{"compound": "δ-WN", "space_group": "P6̄m2, no. 187", "system": "under biaxial strain of -1.5% in the (0001) plane", "method": "DFT (PBE)", "density of states within about 0.2 eV of the Fermi level [states/eV per atom]": 0.514, "mean Fermi velocity [10⁵ m/s]": 7.149, "energy relative to the unstrained cell [meV/atom]": 9.434, "mean in-plane stress, positive in tension [GPa]": -9.993}
{"compound": "Ti4Si3Ge", "space_group": "Cmmm", "system": "+3.6% shear strain between [010] and [001]", "method": "DFT (PBEsol)", "density of states within about 0.2 eV of the Fermi level [states/eV per atom]": 0.548, "energy relative to the unstrained cell [meV/atom]": -0.077, "shear stress [GPa]": 0.058}
{"compound": "orthorhombic PbSrCuO₃", "space_group": "Imm2, no. 44", "system": "lattice parameters set to BaSrCuO₃ values", "method": "DFT-LDA", "density of states within about 0.2 eV of the Fermi level [states/eV per atom]": 0.124}
{"compound": "rock-salt VC", "space_group": "Fm3̄m, no. 225", "system": "under biaxial strain of -0.8% in the (001) plane", "method": "DFT (PBE)", "density of states within about 0.2 eV of the Fermi level [states/eV per atom]": 0.563, "mean Fermi velocity [10⁵ m/s]": 4.660, "energy relative to the unstrained cell [meV/atom]": 2.544, "mean in-plane stress, positive in tension [GPa]": -6.022}
{"compound": "WS2", "space_group": "P-3m1", "method": "r²SCAN+rVV10", "density of states within about 0.2 eV of the Fermi level [states/eV per atom]": 0.364}
{"compound": "tetragonal Fe₅Co₂MnNi₂", "space_group": "P4/mmm, no. 123", "system": "under an applied pressure of 6 GPa", "method": "DFT (PBEsol)", "density of states within about 0.2 eV of the Fermi level [states/eV per atom]": 1.174, "spin polarisation near the Fermi level [%]": -41.09, "largest spin moment on one atom [μB]": 2.774}
{"compound": "trigonal Ge₂Ga₂S₅", "space_group": "P3̄m1, no. 164", "method": "MS2", "density of states within about 0.2 eV of the Fermi level [states/eV per atom]": 0.079}
{"compound": "tetragonal Si₂CGe", "space_group": "P4̄m2, no. 115", "method": "optB88-vdW", "density of states within about 0.2 eV of the Fermi level [states/eV per atom]": 0.136}
{"compound": "trigonal Fe₃CoPtNi", "space_group": "P3m1, no. 156", "system": "under biaxial strain of -1.5% in the (0001) plane", "method": "DFT-LDA", "remark": "doubtful", "density of states within about 0.2 eV of the Fermi level [states/eV per atom]": 1.174, "spin polarisation near the Fermi level [%]": 26.36, "mean in-plane stress, positive in tension [GPa]": -6.874}
{"compound": "FeBN2", "space_group": "P-6m2", "method": "DFT-LDA", "density of states within about 0.2 eV of the Fermi level [states/eV per atom]": 0.452, "mean Fermi velocity [10⁵ m/s]": 3.058}
{"compound": "ZrSnSe₄", "system": "2D sheet, in-plane εxx = εyy = -2.4%", "method": "RPBE", "density of states within about 0.2 eV of the Fermi level [states/eV per atom]": 0.190}
{"compound": "orthorhombic TiPtSi₄", "space_group": "Amm2, no. 38", "method": "r2SCAN meta-GGA", "density of states within about 0.2 eV of the Fermi level [states/eV per atom]": 0.477}